Calculated properties

When a free-standing 2D crystal of MoSnSe3Te (Pm) (2-layer) is calculated with hybrid DFT (HSE06), the theoretical electronic band gap is 0.00 eV. When a S atom occupying a Se lattice site (site 1 of 8) in a sheet of Ti2Hf3Se8Te2 (1 of 16 replaced) is calculated with DFT (r2SCAN), the substitution energy is -0.32 eV. When a (100)-oriented surface of orthorhombic BeSiN2 (Pna2_1) (d_slab = 10.0 Å) is calculated with DFT (r2SCAN), the surface energy σ is 2.60 J/m2. When neutral interstitial H in Co7Ti4Ge6 (Im-3m) (cell size N_atoms = 34) is calculated with DFT (r2SCAN) (remark: doubtful: the average over energy may be far from the value at the Fermi level itself, and can even change the other way), the D(E) averaged from about 0.4 eV below to about 0.4 eV above EF is 0.775 states/eV per atom. When a (100)-oriented surface of LuHOSe (P2_1/m) (d_slab = 5.1 Å) is calculated with DFT-PBEsol, the surface energy σ is 0.51 J/m2. We ran r2SCAN+SOC on Pb substituting for Al in Fe3Al (Fm-3m) (25% Pb) and found that its D(E) averaged from about 0.4 eV below to about 0.4 eV above EF is 0.730 states/eV per atom, its net spin magnetisation per cell is 30.47 Bohr magnetons, its largest local spin magnetic moment μ_spin is 2.720 Bohr magnetons and its maximum absolute local orbital moment is 0.074 Bohr magnetons. When a C atom occupying a N lattice site in BiCsN (C2/m) (1 of 8 replaced) is calculated with DFT-PBEsol, the D(E) averaged from about 0.4 eV below to about 0.4 eV above EF is 0.507 states/eV per atom. When a (10-10)-oriented surface of GaTi2C MAX phase (d_slab = 10.5 Å) is calculated with DFT-PBEsol, the D(E) averaged from about 0.2 eV below to about 0.2 eV above EF is 0.648 states/eV per atom. When a thin film exposing the (11-20) face of CoCuK2H6 (roughly 11 angstroms thick, using the ordered phase's crystallographic axes, outermost hydrogen atoms replaced by bromine) is calculated with MS1, the E_vac − E_CBM is 4.65 eV. We ran BEEF-vdW on NiFePd2Co6 (Amm2) and found that its D(E) averaged from about 0.4 eV below to about 0.4 eV above EF is 0.961 states/eV per atom, its spin polarization near the Fermi level is -63.86 % and its largest local spin magnetic moment μ_spin is 2.747 Bohr magnetons. We ran DFT (r2SCAN) on Pd10Mn (C2/m) and found that its enthalpy of formation is -0.16 eV/atom. We ran BEEF-vdW on a (001)-oriented surface of AgBS2 (C2/c) (d_slab = 9.2 Å) and found that its IP is 6.26 eV. We ran PET-OMat-S (machine-learned potential) on a (110)-oriented surface of AlRuMo (I4mm) (d_slab = 8.3 Å) and found that its surface energy σ is 2.43 J/m2. We ran r2SCANh on BiSb11Te12 (P-3m1) (intermediate pair configuration) (remark: doubtful) and found that its theoretical energy gap between occupied and unoccupied states is 0.131 eV. We ran HSE12 on the (010) surface of In5As2Sb3 (Cm) (6.7 Å film) and found that its IP is 5.17 eV. When GaAl3As4 (P3m1) is calculated with r2SCAN+D3(BJ), the theoretical width of the largest electronic gap close to EF is 1.558 eV and the theoretical energy gap between occupied and unoccupied states is 1.558 eV. In the lab, Ga0.25Al0.75As (alloy, F-43m) shows a band gap of 2.0 eV (300 K, indirect, Schottky barrier photoresponse). When a (110)-oriented surface of Zr3Ba2O8 (C2/m) (d_slab = 17.2 Å) is calculated with hybrid DFT (HSE06), the mean nearest-neighbour distance is 2.119 Å, the slab thickness d between the centres of the outermost atoms is 15.46 Å and the min. internuclear distance is 1.878 Å. When a free-standing 2D crystal of C2N2H5Cl (Cmc2_1) (1 layer thick) is calculated with rVV10, the cleavage energy Ecl is 0.27 J/m2. We ran PET-OMat-S (machine-learned potential) on InRh2Ta2 (I4/mmm) and found that its single-crystal elastic constant C44 is 65.14 GPa and its VRH Poisson's ratio is 0.372. When the neutral Lu vacancy in LuKO2 (P6_3/mmc) (32 atoms per supercell, pure elements as reference) is calculated with DFT (r2SCAN), the formation energy E_f is 13.17 eV. When CdHgZn3Te5 (R3m) is calculated with PET-OMat-S (machine-learned potential), the cell volume per atom is 32.3 Å³ per atom. We ran r2SCAN+D3(BJ) on a Ti atom occupying a Ta lattice site in Al4Ir5Ta (P4/mmm) (1 of 4 replaced) (remark: doubtful) and found that its D(E) averaged from about 0.4 eV below to about 0.4 eV above EF is 0.206 states/eV per atom. When SnCo2Mg (P4/mmm) is calculated with PBEsol+SOC, the D(E) averaged from about 0.4 eV below to about 0.4 eV above EF is 0.703 states/eV per atom. When a thin film exposing the (110) face of PdCoLaP2 (~8 Å thick ({100} of the parent tetragonal lattice), outermost Co replaced by Ru) is calculated with HISS, the D(E) averaged from about 0.2 eV below to about 0.2 eV above EF is 0.457 states/eV per atom.